Simulation summary

[GGA-PBEsol] Ti6NO2 (space group No. 162), (11-20) surface plane, t_film = 7.7 Å: work function = 3.42 eV